[HSE06 hybrid DFT] 3C-silicon carbide, Fe-on-Si substitution (Fe_Si), 3C, charge +1, S=1/2, nearly D2d-symmetric (remark: the ground state is unsure; may be spin-contaminated): spin population summed over all C atoms = -0.79 electrons, spin population summed over all Fe atoms = 1.74 electrons, spin population summed over all Si atoms = 0.05 electrons